Q: What does r2SCAN+U shifted to the HSE06 gap give for Ca2Mn2O7 (calcium manganese oxide) (P-1)?
A: The refractive index at 589 nm at 22° to the c axis is 2.16, the refractive index at 589 nm for light polarized at 12° to b is 2.21 and the index of refraction at 43° to the a-axis for a wavelength of 589 nm is 2.23.

Task: estimate the r2SCAN+rVV10 shifted to the HSE06 gap result for BiIn2Se4I (Pnma).
Answer: refractive index na at 589 nm 3.45, b-axis refractive index at 589 nm 3.46 and nc(589 nm) 3.22

Task: estimate the r2SCAN+U+rVV10 shifted to the HSE06 gap result for CrPaCl6 (chromium protactinium chloride) (C2/m).
Answer: b-axis refractive index at 589 nm 1.78, index of refraction at 54° to the a-axis for a wavelength of 589 nm 1.85 and refractive index at 589 nm at 34° to the c axis 1.92

Task: estimate the r2SCAN shifted to the HSE06 gap result for AgMgGe2O6 (C2/c).
Answer: index of refraction at 27° to the a-axis for a wavelength of 589 nm 1.84, b-axis refractive index at 589 nm 2.22 and refractive index at 589 nm at 38° to the c axis 2.49

Task: estimate the r2SCAN+rVV10 shifted to the HSE06 gap result for ReSe2Cl12 (Fdd2).
Answer: refractive index na at 589 nm 2.29, b-axis refractive index at 589 nm 2.32 and nc(589 nm) 2.35

Task: estimate the r2SCAN+rVV10 shifted to the HSE06 gap result for C4H8N2OS (P21/c).
Answer: refractive index at 589 nm for light polarized almost perpendicular to the bc plane 1.66, b-axis refractive index at 589 nm 1.72 and refractive index at 589 nm at 10° to the c axis 1.91

Task: estimate the r2SCAN shifted to the HSE06 gap result for La(SeO4)Cl (C2/m).
Answer: b-axis refractive index at 589 nm 1.73, refractive index at 589 nm at 3° to the c axis 1.81 and refractive index at 589 nm for light polarized almost perpendicular to the bc plane 1.84

Task: estimate the r2SCAN shifted to the HSE06 gap result for Ba3Be2O5 (P21/c).
Answer: index of refraction at 38° to the a-axis for a wavelength of 589 nm 1.84, b-axis refractive index at 589 nm 1.84 and refractive index at 589 nm at 49° to the c axis 1.85

Q: What does r2SCAN+rVV10 shifted to the HSE06 gap give for C28H22CuN8O6 (P-1)?
A: The refractive index at 589 nm for light polarized at 44° to b is 1.55, the refractive index at 589 nm for light polarized at 46° to b is 1.93 and the index of refraction at 39° to the a-axis for a wavelength of 589 nm is 2.14.

Task: estimate the r2SCAN shifted to the HSE06 gap result for Ag2HgSiS4 (Pmn21).
Answer: refractive index na at 589 nm 2.69, b-axis refractive index at 589 nm 2.76 and nc(589 nm) 2.89

Q: What does r2SCAN+rVV10 shifted to the HSE06 gap give for Cs3PmAc2Se6 (cesium promethium actinium selenide) (C2/m)?
A: The n(589 nm, E ⊥ ab) is 2.26, the b-axis refractive index at 589 nm is 2.36 and the refractive index na at 589 nm is 2.36.

Q: What does r2SCAN+rVV10 shifted to the HSE06 gap give for Cs3Y2I9 (cesium yttrium iodide) (P63/mmc)?
A: The ordinary index no at 589 nm (E ⊥ c) is 2.03 and the nc(589 nm) is 2.02.

Q: What does r2SCAN shifted to the HSE06 gap give for RaRuTeO6 (P312)?
A: The ordinary index no at 589 nm (E ⊥ c) is 2.51 and the nc(589 nm) is 1.97.

Task: estimate the r2SCAN+U+rVV10 shifted to the HSE06 gap result for Tl3V2Cl7 (thallium vanadium chloride) (Cmmm).
Answer: refractive index na at 589 nm 2.10, b-axis refractive index at 589 nm 2.10 and nc(589 nm) 2.12

Q: What does r2SCAN+rVV10 shifted to the HSE06 gap give for K3CrPu2Se6 (potassium chromium plutonium selenide) (C2/m)?
A: The refractive index at 589 nm for light polarized almost perpendicular to the bc plane is 2.51, the refractive index at 589 nm at 6° to the c axis is 2.37 and the b-axis refractive index at 589 nm is 2.88.

Task: estimate the r2SCAN shifted to the HSE06 gap result for YAc(AsO4)2 (I-4).
Answer: ordinary index no at 589 nm (E ⊥ c) 1.89 and nc(589 nm) 1.86

Q: What does r2SCAN shifted to the HSE06 gap give for Ra2CmO4 (Pbam)?
A: The refractive index na at 589 nm is 1.68, the b-axis refractive index at 589 nm is 2.18 and the nc(589 nm) is 2.11.

Task: estimate the r2SCAN shifted to the HSE06 gap result for dehydrated dioptase (copper metasilicate).
Answer: ordinary index no at 589 nm (E ⊥ c) 1.58 and nc(589 nm) 1.65

Task: estimate the r2SCAN+rVV10 shifted to the HSE06 gap result for C8H14O2N2 (P-1).
Answer: refractive index at 589 nm for light polarized at 39° to b 1.53, refractive index at 589 nm for light polarized at 52° to b 1.62 and refractive index at 589 nm at 15° to the c axis 1.73

Q: What does r2SCAN+rVV10 shifted to the HSE06 gap give for C4H13GaN2 (P-1)?
A: The refractive index at 589 nm for light polarized at 18° to b is 1.60, the refractive index at 589 nm at 38° to the c axis is 1.60 and the index of refraction at 35° to the a-axis for a wavelength of 589 nm is 1.64.

Task: estimate the r2SCAN+rVV10 shifted to the HSE06 gap result for CaAg2SnBr6 (calcium silver tin bromide) (R-3).
Answer: ordinary index no at 589 nm (E ⊥ c) 2.19 and nc(589 nm) 2.23

Q: What does r2SCAN+U+rVV10 shifted to the HSE06 gap give for KAgFeCl5 (potassium silver iron chloride) (C2/c)?
A: The nc(589 nm) is 1.67, the refractive index at 589 nm normal to the bc plane is 1.92 and the n(589 nm, E nearly ⊥ ac) is 2.11.

Task: estimate the r2SCAN shifted to the HSE06 gap result for Eu2H3Cl (P-3m1).
Answer: ordinary index no at 589 nm (E ⊥ c) 2.77 and nc(589 nm) 2.62

Task: estimate the r2SCAN shifted to the HSE06 gap result for Sr2Cu2S3 (C2/m).
Answer: index of refraction at 18° to the a-axis for a wavelength of 589 nm 2.60, b-axis refractive index at 589 nm 2.70 and refractive index at 589 nm at 13° to the c axis 2.72